{"compound": "Ba3Bi2MgO9", "space_group": "P-3m1, no. 164", "method": "HSE06+SOC", "a-axis Seebeck coefficient α_a (undoped, T = 600 K) [μV/K]": -487, "a-axis Seebeck coefficient α_a (undoped, T = 900 K) [μV/K]": -318, "undoped c-axis Seebeck coefficient at 600 K [μV/K]": -529, "undoped c-axis Seebeck coefficient at 900 K [μV/K]": -343}
{"compound": "CaRhIn4", "space_group": "Pmma, no. 51", "method": "r2SCAN+SOC", "remark": "The undoped crystal's own electrons and holes change the coefficient by 10 μV/K or more up to 10²⁰ per cm³ at 300 K, up to 10²¹ at 600 K and up to 10²¹ at 900 K, and the second set's often at heavier doping and lower temperature too. Those values hang on the overlap, and on giving electrons and holes the same relaxation time. HSE06 gives these bands no gap", "Seebeck coefficient S of the undoped material at 300 K [μV/K]": 1, "Seebeck coefficient S of the undoped material at 600 K [μV/K]": 3, "Seebeck coefficient S of the undoped material at 900 K [μV/K]": 6}
{"compound": "PdP2 (palladium diphosphide)", "space_group": "C2/c, no. 15", "method": "HSE06+SOC", "intrinsic Seebeck coefficient along the direction of highest electrical conductivity at 600 K [μV/K]": -599, "intrinsic Seebeck coefficient along the direction of highest electrical conductivity at 900 K [μV/K]": -361, "undoped Seebeck coefficient along the second-best conducting direction at 600 K [μV/K]": -487, "undoped Seebeck coefficient along the second-best conducting direction at 900 K [μV/K]": -346, "Seebeck coefficient S of the undoped material at 600 K along the principal axis of lowest conductivity [μV/K]": 659, "Seebeck coefficient S of the undoped material at 900 K along the principal axis of lowest conductivity [μV/K]": 388}
{"compound": "Pd2Sb", "space_group": "Cmc21", "method": "HSE06+SOC", "Seebeck coefficient S of the undoped material at 300 K [μV/K]": -3, "Seebeck coefficient S of the undoped material at 600 K [μV/K]": -1}
{"compound": "BaCa2Sb2", "space_group": "P-3m1, no. 164", "method": "r2SCAN+SOC", "remark": "The undoped crystal's own electrons and holes change the coefficient by 10 μV/K or more up to 10¹⁸ per cm³ at 900 K, and the second set's often at heavier doping and lower temperature too. Those values hang on the gap, and on giving electrons and holes the same relaxation time. r2SCAN usually makes a gap too narrow. HSE06 gives these bands a gap of 1.62 eV", "Seebeck coefficient S of the undoped material at 600 K [μV/K]": -679}
{"compound": "Ag8Te3Se", "space_group": "P1, no. 1", "method": "r2SCAN+SOC", "remark": "The undoped crystal's own electrons and holes change the coefficient by 10 μV/K or more up to 10¹⁹ per cm³ at 600 K and up to 10²⁰ at 900 K, and the second set's often at heavier doping and lower temperature too. Those values, of which some even have their sign reversed, hang on the gap, and on giving electrons and holes the same relaxation time. r2SCAN usually makes a gap too narrow. HSE06 gives these bands a gap of 0.56 eV", "Seebeck coefficient S of the undoped material at 300 K along the principal axis of lowest conductivity [μV/K]": -26}
{"compound": "AgCuZrTe3", "space_group": "C2/m, no. 12", "method": "r2SCAN+SOC", "remark": "The undoped crystal's own electrons and holes change the coefficient by 10 μV/K or more up to 10¹⁸ per cm³ at 300 K, up to 10¹⁹ at 600 K and up to 10²⁰ at 900 K, and the second set's often at heavier doping and lower temperature too. Those values hang on the gap, and on giving electrons and holes the same relaxation time. r2SCAN usually makes a gap too narrow. HSE06 gives these bands a gap of 0.54 eV", "intrinsic Seebeck coefficient along the direction of highest electrical conductivity at 300 K [μV/K]": 46, "intrinsic Seebeck coefficient along the direction of highest electrical conductivity at 600 K [μV/K]": -16}
{"compound": "ZnSb2", "space_group": "P21/c, no. 14", "method": "r2SCAN+SOC", "remark": "The undoped crystal's own electrons and holes change the coefficient by 10 μV/K or more up to 10¹⁸ per cm³ at 600 K and up to 10¹⁹ at 900 K, and the second set's often at heavier doping and lower temperature too. Those values hang on the gap, and on giving electrons and holes the same relaxation time. r2SCAN usually makes a gap too narrow. HSE06 gives these bands a gap of 0.80 eV", "Seebeck coefficient S of the undoped material at 900 K [μV/K]": 21}
{"compound": "D024 HfPd3", "space_group": "P63/mmc", "method": "r2SCAN+SOC", "remark": "The undoped crystal's own electrons and holes change the coefficient by 10 μV/K or more up to 10²¹ per cm³ at 300 K, up to 10²¹ at 600 K and up to 10²¹ at 900 K, and the second set's often at heavier doping and lower temperature too. Those values hang on the overlap, and on giving electrons and holes the same relaxation time. HSE06 gives these bands no gap", "Seebeck coefficient S of the undoped material at 900 K [μV/K]": 8}
{"compound": "BeCdGe2P4", "space_group": "I-4, no. 82", "method": "r2SCAN+SOC", "undoped c-axis Seebeck coefficient at 600 K [μV/K]": -8}
{"compound": "BaCa2Bi2", "space_group": "P-3m1, no. 164", "method": "HSE06+SOC", "undoped c-axis Seebeck coefficient at 900 K [μV/K]": -24}
{"compound": "CuPSe", "space_group": "Pnma, no. 62", "method": "r2SCAN+SOC", "remark": "The undoped crystal's own electrons and holes change the coefficient by 10 μV/K or more up to 10²¹ per cm³ at 300 K, up to 10²¹ at 600 K and up to 10²¹ at 900 K, and the second set's often at heavier doping and lower temperature too. Those values, of which some even have their sign reversed, hang on the overlap, and on giving electrons and holes the same relaxation time. r2SCAN can close a real gap", "a-axis Seebeck coefficient α_a (undoped, T = 300 K) [μV/K]": 4}
{"compound": "Ba2InGaS5", "space_group": "Cmc21, no. 36", "method": "r2SCAN+SOC", "Seebeck coefficient S of the undoped material at 900 K [μV/K]": -836}
{"compound": "Ba5Sb2O2", "space_group": "P4/mmm", "method": "HSE06+SOC", "a-axis Seebeck coefficient α_a (undoped, T = 300 K) [μV/K]": 478, "undoped c-axis Seebeck coefficient at 300 K [μV/K]": -766}
{"compound": "Ba3AlSb3", "space_group": "Cmce, no. 64", "method": "HSE06+SOC", "Seebeck coefficient S of the undoped material at 600 K [μV/K]": -23}
{"compound": "BaBi2O5", "space_group": "Cmcm", "method": "HSE06+SOC", "a-axis Seebeck coefficient α_a (undoped, T = 600 K) [μV/K]": 19, "a-axis Seebeck coefficient α_a (undoped, T = 900 K) [μV/K]": 11}
{"compound": "BeGeAsP", "space_group": "I212121, no. 24", "method": "HSE06+SOC", "a-axis Seebeck coefficient α_a (undoped, T = 600 K) [μV/K]": -56}
{"compound": "AgAsS", "space_group": "Pnma", "method": "r2SCAN+SOC", "remark": "The undoped crystal's own electrons and holes change the coefficient by 10 μV/K or more up to 10¹⁸ per cm³ at 300 K, up to 10¹⁹ at 600 K and up to 10²⁰ at 900 K, and the second set's often at heavier doping and lower temperature too. Those values, of which some even have their sign reversed, hang on the gap, and on giving electrons and holes the same relaxation time. r2SCAN usually makes a gap too narrow. HSE06 gives these bands a gap of 0.60 eV", "undoped c-axis Seebeck coefficient at 300 K [μV/K]": 4}
{"compound": "Sr5Mo2N7", "space_group": "P-1, no. 2", "method": "HSE06+SOC", "intrinsic Seebeck coefficient along the direction of highest electrical conductivity at 900 K [μV/K]": -956, "undoped Seebeck coefficient along the second-best conducting direction at 900 K [μV/K]": -880, "Seebeck coefficient S of the undoped material at 900 K along the principal axis of lowest conductivity [μV/K]": -1224}
{"compound": "Bi4In2S9", "space_group": "P-3c1, no. 165", "method": "HSE06+SOC", "undoped c-axis Seebeck coefficient at 600 K [μV/K]": 472, "undoped c-axis Seebeck coefficient at 900 K [μV/K]": 373}
{"compound": "ZrGeTe", "space_group": "P4/nmm", "method": "HSE06+SOC", "Seebeck coefficient S of the undoped material at 300 K [μV/K]": 1, "Seebeck coefficient S of the undoped material at 600 K [μV/K]": 0, "Seebeck coefficient S of the undoped material at 900 K [μV/K]": 2}
{"compound": "AgCuGa2O4", "space_group": "P-6m2, no. 187", "method": "r2SCAN+SOC", "remark": "The undoped crystal's own electrons and holes change the coefficient by 10 μV/K or more up to 10¹⁹ per cm³ at 600 K and up to 10²⁰ at 900 K, and the second set's often at heavier doping and lower temperature too. Those values, of which some even have their sign reversed, hang on the gap, and on giving electrons and holes the same relaxation time. r2SCAN usually makes a gap too narrow. HSE06 gives these bands a gap of 1.64 eV", "Seebeck coefficient S of the undoped material at 300 K [μV/K]": -695}
{"compound": "Nb4AlC3 MAX phase", "method": "HSE06+SOC", "undoped c-axis Seebeck coefficient at 300 K [μV/K]": -22, "undoped c-axis Seebeck coefficient at 600 K [μV/K]": -40, "undoped c-axis Seebeck coefficient at 900 K [μV/K]": -55}
{"compound": "SrCa3Si2", "space_group": "Pmc21, no. 26", "method": "r2SCAN+SOC", "remark": "The undoped crystal's own electrons and holes change the coefficient by 10 μV/K or more up to 10¹⁸ per cm³ at 600 K and up to 10¹⁹ at 900 K, and the second set's often at heavier doping and lower temperature too. Those values, of which some even have their sign reversed, hang on the gap, and on giving electrons and holes the same relaxation time. r2SCAN usually makes a gap too narrow. HSE06 gives these bands a gap of 0.81 eV", "a-axis Seebeck coefficient α_a (undoped, T = 300 K) [μV/K]": -1038, "intrinsic S_bb(300 K) [μV/K]": -816}
{"compound": "PtS-type platinum(II) oxide", "method": "HSE06+SOC", "a-axis Seebeck coefficient α_a (undoped, T = 600 K) [μV/K]": 445, "a-axis Seebeck coefficient α_a (undoped, T = 900 K) [μV/K]": 277, "undoped c-axis Seebeck coefficient at 600 K [μV/K]": -610, "undoped c-axis Seebeck coefficient at 900 K [μV/K]": -507}
{"compound": "Ba3Sn2", "space_group": "P43212, no. 96", "method": "HSE06+SOC", "a-axis Seebeck coefficient α_a (undoped, T = 300 K) [μV/K]": -458, "undoped c-axis Seebeck coefficient at 300 K [μV/K]": -284, "undoped c-axis Seebeck coefficient at 600 K [μV/K]": -231, "undoped c-axis Seebeck coefficient at 900 K [μV/K]": -171}
{"compound": "ZnGeAs2 (zinc germanium arsenide)", "space_group": "P-4m2, no. 115", "method": "HSE06+SOC", "a-axis Seebeck coefficient α_a (undoped, T = 300 K) [μV/K]": -99, "a-axis Seebeck coefficient α_a (undoped, T = 600 K) [μV/K]": -91, "a-axis Seebeck coefficient α_a (undoped, T = 900 K) [μV/K]": -77, "undoped c-axis Seebeck coefficient at 300 K [μV/K]": -146, "undoped c-axis Seebeck coefficient at 600 K [μV/K]": -93, "undoped c-axis Seebeck coefficient at 900 K [μV/K]": -66}
{"compound": "Cu2HgGeTe2S2", "space_group": "Fmm2", "method": "HSE06+SOC", "a-axis Seebeck coefficient α_a (undoped, T = 300 K) [μV/K]": -74, "a-axis Seebeck coefficient α_a (undoped, T = 600 K) [μV/K]": -48, "a-axis Seebeck coefficient α_a (undoped, T = 900 K) [μV/K]": -30, "intrinsic S_bb(300 K) [μV/K]": -566, "intrinsic S_bb(600 K) [μV/K]": -365, "intrinsic S_bb(900 K) [μV/K]": -280}
{"compound": "SrNb2O4", "space_group": "Pbcm", "method": "r2SCAN+SOC", "Seebeck coefficient S of the undoped material at 600 K [μV/K]": 142}
{"compound": "orthorhombic bismuth selenide", "space_group": "Pnma, no. 62", "method": "HSE06+SOC", "undoped c-axis Seebeck coefficient at 600 K [μV/K]": -256, "undoped c-axis Seebeck coefficient at 900 K [μV/K]": -168}
{"compound": "Bi4Se5S", "space_group": "C2/m", "method": "HSE06+SOC", "Seebeck coefficient S of the undoped material at 300 K along the principal axis of lowest conductivity [μV/K]": -16}
{"compound": "CoSbS", "space_group": "Pbca", "method": "r2SCAN+SOC", "remark": "The undoped crystal's own electrons and holes change the coefficient by 10 μV/K or more up to 10¹⁹ per cm³ at 600 K and up to 10²⁰ at 900 K, and the second set's often at heavier doping and lower temperature too. Those values, of which some even have their sign reversed, hang on the gap, and on giving electrons and holes the same relaxation time. r2SCAN usually makes a gap too narrow", "a-axis Seebeck coefficient α_a (undoped, T = 300 K) [μV/K]": -103, "intrinsic S_bb(300 K) [μV/K]": -338, "intrinsic S_bb(600 K) [μV/K]": -75, "intrinsic S_bb(900 K) [μV/K]": -32}